{"compound": "Co3Ir2", "space_group": "C2/m", "method": "r²SCAN", "volume dependence of the magnetic moment, ∂ln m/∂ln V": 1.36, "bulk modulus [GPa]": 207}
{"compound": "HfTi2V", "space_group": "P4/mmm", "method": "r²SCAN", "volume dependence of the magnetic moment, ∂ln m/∂ln V": 1.05, "bulk modulus [GPa]": 112}
{"compound": "Zr3Mn2Ni", "space_group": "P4/mmm", "method": "r²SCAN", "volume dependence of the magnetic moment, ∂ln m/∂ln V": 0.91, "bulk modulus [GPa]": 97.2}
{"compound": "Mn5PdS8", "space_group": "F-43m", "method": "r²SCAN", "volume dependence of the magnetic moment, ∂ln m/∂ln V": 0.76, "bulk modulus [GPa]": 77.3}
{"compound": "ScHfCo", "space_group": "C2/m", "method": "r²SCAN", "volume dependence of the magnetic moment, ∂ln m/∂ln V": 1.24, "bulk modulus [GPa]": 95.2}
{"compound": "FeP4O12", "space_group": "C2/c", "method": "r²SCAN+U", "volume dependence of the magnetic moment, ∂ln m/∂ln V": 0.08, "bulk modulus [GPa]": 38.7}
{"compound": "HoCr2Si2", "space_group": "I4/mmm", "method": "r²SCAN", "remark": "4f moments left out", "volume dependence of the magnetic moment, ∂ln m/∂ln V": 1.12, "bulk modulus [GPa]": 103}
{"compound": "Co6RhPt", "space_group": "P-6m2", "method": "r²SCAN", "volume dependence of the magnetic moment, ∂ln m/∂ln V": 0.50, "bulk modulus [GPa]": 229}
{"compound": "Ni2MnGe", "space_group": "P4/mmm", "method": "r²SCAN", "volume dependence of the magnetic moment, ∂ln m/∂ln V": 0.60, "bulk modulus [GPa]": 161}
{"compound": "Co2Pd", "space_group": "Pnma", "method": "r²SCAN", "volume dependence of the magnetic moment, ∂ln m/∂ln V": 0.25, "bulk modulus [GPa]": 191}
{"compound": "CeAuAl", "space_group": "Pnma", "method": "r²SCAN", "volume dependence of the magnetic moment, ∂ln m/∂ln V": 0.86, "bulk modulus [GPa]": 76.5}
{"compound": "CrP2Se6", "space_group": "R3", "method": "r²SCAN+rVV10", "volume dependence of the magnetic moment, ∂ln m/∂ln V": 0.02, "bulk modulus [GPa]": 19.5}
{"compound": "Mn3Pd4Ag", "space_group": "Pmmm", "method": "r²SCAN", "volume dependence of the magnetic moment, ∂ln m/∂ln V": 0.32, "bulk modulus [GPa]": 140}
{"compound": "Co3Ni", "space_group": "P63/mmc", "method": "r²SCAN", "volume dependence of the magnetic moment, ∂ln m/∂ln V": 0.44, "bulk modulus [GPa]": 229}
{"compound": "tau-boride Ta2Co21B6", "method": "r²SCAN", "volume dependence of the magnetic moment, ∂ln m/∂ln V": 1.57, "bulk modulus [GPa]": 246}
{"compound": "Sc6Co2Pt", "space_group": "Immm", "method": "r²SCAN", "volume dependence of the magnetic moment, ∂ln m/∂ln V": 4.38, "bulk modulus [GPa]": 88.6}